In the lab, TaB2 (P6/mmm) shows a cohesive energy of 7.37 eV per atom (hexagonal, atomization energy from thermochemical data at 298 K). With r2SCAN meta-GGA, we obtain for AlB2-type TaB₂ [#191] a N(E_F) with SOC of 0.31 per eV per atom and an atomization energy per atom with SOC of 7.30 eV/atom.
Calculations on conduction-band electrons in Au₂O₃ [#43] with HSE06 + spin-orbit coupling yield a maximum PF/τ at 300 K of 12 ×10¹⁰ W/(m K² s), a maximum PF/τ at 600 K of 30 ×10¹⁰ W/(m K² s) and a maximum PF/τ at 900 K of 42 ×10¹⁰ W/(m K² s).
Calculations on SrCaGa4O8 [Imm2] with r2SCAN meta-GGA yield a peak center of the strongest Raman line of 539 1/cm, an area % of the strongest Raman peak of 42, a scattering efficiency of the strongest Raman line of 88 ×10⁻⁹ per cm per sr, a combined scattering efficiency of all Raman-active modes of 210 ×10⁻⁹ per cm per sr and an orientationally averaged clamped-ion permittivity of 3.27.
With r2SCAN+U, we obtain for WHfCa₂O₆ [#14] a r.m.s. amplitude of vibration of tungsten parallel to the a axis at 298 K of 0.053 Å, an RMS atomic displacement (W, b axis, 298 K) of 0.050 Å, a root mean square atomic displacement (W, ∥ c, 298 K) of 0.053 Å, a r.m.s. amplitude of vibration of oxygen parallel to the a axis at 298 K of 0.082 Å, an RMS atomic displacement (O, b axis, 298 K) of 0.081 Å and a root mean square atomic displacement (O, ∥ c, 298 K) of 0.084 Å.
With HSE06 + spin-orbit coupling, we obtain for electrons in Mg3HgO4 [Cmmm] a thermopower at 300 K for a doping level of 1e+18 cm⁻³ of -327 μV K⁻¹, a thermopower at 300 K for a doping level of 1e+19 cm⁻³ of -146 μV K⁻¹ and a thermopower at 300 K for a doping level of 1e+20 cm⁻³ of -40 μV K⁻¹.
With r2SCAN + spin-orbit coupling, we obtain for hole carriers in Na₂SO₄-III a thermopower at 300 K for a doping level of 1e+18 cm⁻³ of 657 μV K⁻¹, a thermopower at 300 K for a doping level of 1e+19 cm⁻³ of 460 μV K⁻¹, a thermopower at 300 K for a doping level of 1e+20 cm⁻³ of 267 μV K⁻¹ and a thermopower at 300 K for a doping level of 1e+21 cm⁻³ of 104 μV K⁻¹.
With r2SCAN meta-GGA, we obtain for Rh₂SrAs₂ [#139] a SC transition temperature (mu star = 0.10) of 3.8 K and a SC transition temperature (mu star = 0.16) of 1.9 K.
With r2SCAN meta-GGA, we obtain for the XPS Y 3d signal of In₄Pt₂Y₅ [#55] (reference: yttrium, in space group 194) a Fermi-referenced E_B of 156.13 eV, a core-level ΔE_b of 0.33 eV, a core-level shift in the initial-state approximation of 0.15 eV and a final-state contribution to the core-level shift of 0.18 eV.
Calculations on Cr₂MnTeO₈ [#65] (at 300 K) with r2SCAN+U yield a phonon thermal conductivity in the a direction inside one 100 nm grain of 17 W/(m·K), a κ_L along b in a single 100 nm grain of 14 W/(m·K) and a lattice thermal conductivity along the c axis within a single 100 nm grain of 25 W/(m·K).
Calculations on hole carriers in NbGaO₄ [#12] with HSE06 + spin-orbit coupling yield a thermopower at 600 K for a doping level of 1e+18 cm⁻³ of 806 μV K⁻¹, a thermopower at 600 K for a doping level of 1e+19 cm⁻³ of 608 μV K⁻¹, a thermopower at 600 K for a doping level of 1e+20 cm⁻³ of 410 μV K⁻¹ and a thermopower at 600 K for a doping level of 1e+21 cm⁻³ of 213 μV K⁻¹.
With HSE06 hybrid DFT, we obtain for the XPS B 1s signal of α-rhombohedral B a binding energy relative to the valence band maximum of 187.55 eV.
With r2SCAN + spin-orbit coupling, we obtain for C₂H₆Ag₂N₁₂ [#15] (remark: The undoped crystal's own electrons and holes change the coefficient by 10 μV/K or more up to 10¹⁸ per cm³ at 600 K and up to 10¹⁹ at 900 K, and the second set's often at heavier doping and lower temperature too. Those values hang on the gap, and on giving electrons and holes the same relaxation time. r2SCAN usually makes a gap too narrow. HSE06 gives these bands a gap of 1.70 eV) a n_i(600 K) of 3.3e+17 cm⁻³ and a n_i(900 K) of 7e+18 cm⁻³.
With HSE06 + spin-orbit coupling, we obtain for electrons in SrBi2O4 [R-3m] a thermopower at 900 K for a doping level of 1e+18 cm⁻³ of -791 μV K⁻¹, a thermopower at 900 K for a doping level of 1e+19 cm⁻³ of -593 μV K⁻¹, a thermopower at 900 K for a doping level of 1e+20 cm⁻³ of -394 μV K⁻¹ and a thermopower at 900 K for a doping level of 1e+21 cm⁻³ of -194 μV K⁻¹.
Calculations on ZnAg₂SiTe₄ [#121] (at 300 K) with r2SCAN+rVV10 yield a cutoff frequency for 50% of the phonon heat transport in 100 nm grains of 39 1/cm and a cutoff frequency for 90% of the phonon heat transport in 100 nm grains of 91 1/cm.
With r2SCAN+rVV10, we obtain for CmHBr₂ [#194] (at 600 K) a κ-weighted median phonon group velocity for transport along the least conductive direction of 1.0 km/s and a median phonon scattering time for heat-carrying modes in the direction of poorest heat conduction of 26 ps.
Calculations on pseudowollastonite (CaSiO3) [C2/c] with r2SCAN meta-GGA yield a highest LO frequency of the IR-active modes of 1171 1/cm.